Calculated properties

At the HISS level, a substitutional chlorine impurity (Cl_O) in amorphous InGaZnO<sub>4</sub> prepared by melt quenching at 270 K/ps (O position, pre-defect bond distances (Å): 1.84 (Ga), 2.05 (Zn), 2.14 (In), 2.18 (Zn), E<sub>C</sub> − E<sub>F</sub> = 0, ref. ½Cl<sub>2</sub> and ½O<sub>2</sub>) (remark: a learned potential made the glass; not checked against measurements; one site in one model) shows an E<sub>form</sub>, charge state +1 of 3.13 eV and an E<sub>form</sub>, charge state -1 of 3.33 eV. At the DFT-HSE06 level, Cl_i in a-In-Ga-Zn-O (In:Ga:Zn = 2:3:1) (position occupied in the -1 charge state by chloride, with bond distances of 2.39 Å (Zn–Cl) and 2.92 Å (In–Cl), ε<sub>F</sub> at the CBM, Cl chemical potential taken from ½Cl<sub>2</sub>) (remark: a learned potential made the glass; not checked against measurements; one site in one model) shows an E<sub>form</sub>, charge state -1 of -1.21 eV. At the PBE0-D3(BJ)//ωB97X-D3(BJ) level, homolytic cleavage of the Cd–Cl bond in gaseous CdCl (remark: not checked against measurements) shows a bond dissociation energy at 0 K of 2.01 eV. According to HSE06 ΔSCF, the mean line of the regular N atoms inside the amorphous Si3N4 in a stack of SiO<sub>2</sub>/Si<sub>3</sub>N<sub>4</sub> interface (remark: one small model of the interface) has a N 1s photoelectron binding energy E<sub>b</sub> (from the a-Si<sub>3</sub>N<sub>4</sub> valence-band top, scale anchored to one experimental line) of 395.91 eV. At the rev-vdW-DF2 level, the Mo<sub>2</sub>N(001) slab (β phase, Mo/N termination) with NH<sub>2</sub>N adsorbed shows a q<sub>ads</sub> (Bader) of -0.82 e, an adsorption-induced work function change at a coverage of one adsorbate per 1.08 nm² of -0.55 eV and a highest adsorbate normal-mode frequency (harmonic approximation) of 3420 cm^-1. At the r2SCAN+rVV10//rev-vdW-DF2 level, adsorbed AlCl3 on Rh(111) (remark: the same calculation in rev-vdW-DF2 missed its lab check; some starts fell apart, so it may be short-lived; the slab's lower magnetic state isn't used) shows an adsorption energy E<sub>ads</sub> (negative = bound) of -2.53 eV and a formation energy relative to Al(s), HCl(g) and H<sub>2</sub>(g) of -5.65 eV. At the optB88-vdW on rev-vdW-DF2 geometries level, an ordered monolayer of the thiol C12H26S (R-SH → RS* + ½ H2, R = dodecyl) on bare (0001)-oriented ruthenium surface (3.97 × 10¹⁴ molecules/cm², 1 per cell) (remark: this kind of calculation missed its lab check; such changes were mostly too negative; noisy by about 0.05 eV) shows a ΔΦ of -1.49 eV. According to ωB97M-V//ωB97X-D3(BJ), gaseous GaH3(PMe3) (name: trihydrido(trimethylphosphine)gallium) (remark: not checked against measurements) has a vertical IE of 9.48 eV and an adiabatic IE to a weakly bound cationic complex of fragments of 7.54 eV. According to LDA on r2SCAN+rVV10 geometries, an unsupported 6-cation-layer (001) slab cleaved from ferroelectric o-Hf<sub>0.5</sub>Zr<sub>0.5</sub>O<sub>2</sub> (Pca21) (2 Cl in place of one O at a substitution density of 1 per 26 Å² on each surface, polar axis [001], Hf and Zr occupying alternate planes, face polarity assigned from the original cut) (remark: not checked against measurements) has a bulk energy of the parent phase with respect to monoclinic P21/c bulk of 43.9 meV per cation. According to r2SCAN ΔSCF on HSE06 geometries, a Si atom (bonded to 1 H at 1.46 Å, 1 O at 1.64 Å, 1 Si at 2.34 Å and 1 Ge at 2.36 Å; 0.7 Å into the Si0.5Ge0.5 from the interface) in a stack of film of SiO<sub>2</sub> on (001) Si<sub>0.5</sub>Ge<sub>0.5</sub> fully strained to Si (remark: atoms' shifts narrowly missed their lab check; one small model of the interface; the alloy is an ordered stand-in; the frozen core made Si's shifts 12% too large in test molecules) has a Si 2p binding energy shift relative to the average inside the Si<sub>0.5</sub>Ge<sub>0.5</sub> layer of 0.95 eV. According to transition-state theory on r2SCAN+rVV10, a single molybdenum adatom at a close-packed step of Ir(100) (remark: this method missed its lab check on barriers) has a terrace diffusion hop rate per path at 25 °C of 4.1e-11 s⁻¹, a terrace diffusion hop rate per path at 100 °C of 1.7e-06 s⁻¹, a terrace diffusion hop rate per path at 250 °C of 0.31 s⁻¹ and a terrace diffusion hop rate per path at 400 °C of 250 s⁻¹. At the HSE06 (partly with r2SCAN force constants) + T-matrix level, Zn<sub>i</sub> in zinc-blende GeSi (ordered structure, neutral charge state) (remark: not checked against measurements; from a small supercell, whose images affect the defect strongly; the real, disordered material conducts heat much less well) shows a ν<sub>res</sub> for phonon scattering of 2.2 THz. According to ωB97X-D3(BJ), gaseous AlFCl2 (name: dichlorofluoroaluminium) has a Hirshfeld charge q(Al) of 0.64 e, a Hirshfeld charge q(F) of -0.29 e and a Hirshfeld charge on each Cl atom of -0.18 e. According to DD-r2SCAN, C<sub>Si</sub> in α-quartz SiO<sub>2</sub> [P3<sub>2</sub>21] (global-minimum configuration found for each charge state) (remark: not checked against measurements) has a P<sub>min</sub> (q = 0), lowest principal value of the elastic dipole tensor P<sub>ij</sub> (P > 0 for expansion) of -10.0 eV, a middle principal value of the elastic dipole tensor P<sub>ij</sub> at q = 0 (positive = expands the crystal) of -7.9 eV and a maximum eigenvalue of the elastic dipole tensor P<sub>ij</sub> for q = 0 (positive = expansive) of -3.6 eV. According to r2SCAN on r2SCAN+rVV10 geometries, reacted MoF6 (split into F5Mo (on N) and F (on Si)) on amorphous Si3N4 with 4.3 NH2 and 4.3 NH per nm² (coverage 0.86 per nm²) (remark: one small patch, and a learned potential made the glass; the surface is metastable, as it has a lower form; other products may be lower) has a change in vacuum level on adsorption (after minus before) of 1.79 eV. At the PBE0-D3(BJ)//ωB97X-D3(BJ) level, the gas-phase dissociative electron attachment e⁻ + In(EtCp)Me2 → InMe2⁻ + EtCp (remark: not checked against measurements) shows a thermodynamic energy threshold E<sub>thr</sub> at 0 K of 1.31 eV. At the rev-vdW-DF2 level, adsorbed CH<sub>3</sub>C(CH<sub>3</sub>)NC(CH<sub>3</sub>)O on Cu(111) (remark: this method missed its lab check) shows an adsorption energy E<sub>ads</sub> (negative = bound) of -0.82 eV and an E<sub>form</sub> using CH<sub>4</sub>, NH<sub>3</sub>, H<sub>2</sub>O and H<sub>2</sub> gases as references of 4.81 eV. At the ωB97M-V//ωB97X-D3(BJ) level, the gas-phase dissociation Al(CH2tBu)Cl2⁺ → AlCl2⁺ + CH2tBu (remark: not checked against measurements) shows a ΔE<sub>diss</sub>(0 K) of 2.09 eV. At the r2SCAN ΔSCF on r2SCAN+rVV10 geometries level, a surface Al atom (bonded to 6 Ru and 2 Al, and to O of the adsorbate; 0.1 Å above the adsorbate-free surface's top heavy atom) beside intact adsorbed HCOOH on clean (110) surface of RuAl (adsorption density 1.00 nm⁻²) (remark: its lab check passed, but had no case like this; its calibration, in a metal, may not carry over; at best metastable, as a reacted form is lower) shows an Al 2p3/2 BE (vs. E<sub>F</sub>, one-point calibration to experiment) of 72.29 eV. At the r2SCAN with semicore states level, an O atom (bonded to 1 In and 2 Ga at 1.82 to 2.21 Å) in amorphous ternary oxide containing indium and gallium in a mole ratio of 1 to 1 (defect-free, melt-quenched sample 2) (remark: such values missed their lab check; a learned potential made the glass) shows an oxygen-17 quadrupolar coupling C_Q of 4.45 MHz. According to HSE06 ΔSCF, an N atom (bonded to 3 Si at 1.62 to 1.75 Å; 5.5 Å into the amorphous Si3N4 from the interface) in a stack of Si<sub>3</sub>N<sub>4</sub> layer on the (111) surface of silicon (remark: atoms' shifts narrowly missed their lab check; one small model of the interface) has an E<sub>B</sub> − ⟨E<sub>B</sub>⟩ for N 1s (average taken inside the amorphous Si<sub>3</sub>N<sub>4</sub>) of 0.04 eV. At the DFT-HSE06 level, Cr<sub>i</sub> in orthorhombic Ta<sub>3</sub>N<sub>5</sub> (remark: a lower state may be missing; a charge may not be stable; a further charge may be stable; this method missed its lab check) shows a maximum stable charge state of 6 e. At the LAK on r2SCAN geometries level, a Ga atom (bonded to 5 O at 1.88 to 2.08 Å) in a-InGaZnO (In:Ga:Zn = 2:2:1) (defect-free, melt-quenched sample 6) (remark: such values missed their lab check; a learned potential made the glass) shows a ⁷¹Ga quadrupole coupling constant (C_Q) of 13.7 MHz. According to PBEsol ΔSCF on r2SCAN+rVV10 geometries, a C atom (bonded to H, C and S; C-C 1.39 Å, C-S 1.70 Å) of intact adsorbed thiophene on bare α-Al2O3(0001) (coverage 0.73 per nm²) (remark: not checked against measurements) has a core-level C 1s binding-energy shift (relative to C bonded to H, C and S in gaseous thiophene) of 0.17 eV.